Formula; Case; Theory; Remark; Result
Sn_Ga with added H near the a-HfO₂/a-InGaZnO₄ interface; 6.2 Å into the amorphous InGaZnO4 from interface 1; DFT (r2SCAN); "one site in one model; this method missed its lab check"; "bond length O-H (q = +2) 0.970 Å; harmonic ν(O-H) at charge state +2 3643 cm-1; anharmonic O–H stretching frequency, charge state +2 3439 cm-1; harmonic vibrational frequency of the O-D stretch, charge +2 2652 cm-1; anharmonic O-D stretch wavenumber at charge state +2 2544 cm-1"
oxygen vacancy (V_O) after addition of H and F, in the interfacial region of amorphous SiO₂ on amorphous InGaZnO₄ (model 2); 2.3 Å into the amorphous InGaZnO4 from interface 1; DFT (r2SCAN); "one site in one model; this method missed its lab check"; "bond length O-H (q = +2) 0.987 Å; harmonic ν(O-H) at charge state +2 3304 cm-1; anharmonic O–H stretching frequency, charge state +2 3000 cm-1; harmonic vibrational frequency of the O-D stretch, charge +2 2405 cm-1; anharmonic O-D stretch wavenumber at charge state +2 2246 cm-1"
V_O–H complex near the a-Al₂O₃/bixbyite In₂O₃(001) interface; 5.2 Å into the amorphous Al2O3 from interface 1; DFT (r2SCAN); "one site in one model; the passivant doesn't stay bonded at the defect; this method missed its lab check"; "bond length O-H (q = +3) 0.965 Å; harmonic ν(O-H) at charge state +3 3699 cm-1; anharmonic O–H stretching frequency, charge state +3 3485 cm-1; harmonic vibrational frequency of the O-D stretch, charge +3 2693 cm-1; anharmonic O-D stretch wavenumber at charge state +3 2579 cm-1"
O vacancy with added H near the amorphous Al₂O₃/amorphous In₃GaZn₂O₈ interface; 6.7 Å into the amorphous In3GaZn2O8 from interface 2; DFT (r2SCAN); "one site in one model; the passivant doesn't stay bonded at the defect; this method missed its lab check"; "bond length O-H (q = +3) 1.006 Å; harmonic ν(O-H) at charge state +3 2905 cm-1; anharmonic O–H stretching frequency, charge state +3 2427 cm-1; harmonic vibrational frequency of the O-D stretch, charge +3 2115 cm-1; anharmonic O-D stretch wavenumber at charge state +3 1873 cm-1"
Ga vacancy with added 3 H near the interface of amorphous Al₂O₃ on amorphous InGa₃Zn₂O₈; 2.2 Å into the amorphous InGa3Zn2O8 from interface 1; DFT (r2SCAN); "one site in one model; this method missed its lab check"; "bond length O-H (q = 0) 0.965 Å; harmonic ν(O-H) at charge state 0 3762 cm-1; anharmonic O–H stretching frequency, charge state 0 3585 cm-1; harmonic vibrational frequency of the O-D stretch, charge 0 2739 cm-1; anharmonic O-D stretch wavenumber at charge state 0 2644 cm-1"
oxygen vacancy with 2 incorporated hydrogen atoms near the interface of amorphous HfO₂ on amorphous In₃GaZn₂O₈; 0.5 Å into the amorphous In3GaZn2O8 from interface 2; DFT (r2SCAN); "one site in one model; the passivant doesn't stay bonded at the defect; the defect moves or rebonds away from this site; its depth differs with its charge; this method missed its lab check"; "bond length O-H (q = +4) 0.978 Å; harmonic ν(O-H) at charge state +4 3495 cm-1; anharmonic O–H stretching frequency, charge state +4 3267 cm-1; harmonic vibrational frequency of the O-D stretch, charge +4 2545 cm-1; anharmonic O-D stretch wavenumber at charge state +4 2424 cm-1"
Hf_Ga with added H near the a-Al₂O₃/a-InGaZnO₄ interface; 3.8 Å into the amorphous InGaZnO4 from interface 1; DFT (r2SCAN); "one site in one model; this method missed its lab check"; "bond length O-H (q = +2) 0.977 Å; harmonic ν(O-H) at charge state +2 3481 cm-1; anharmonic O–H stretching frequency, charge state +2 3226 cm-1; harmonic vibrational frequency of the O-D stretch, charge +2 2534 cm-1; anharmonic O-D stretch wavenumber at charge state +2 2400 cm-1"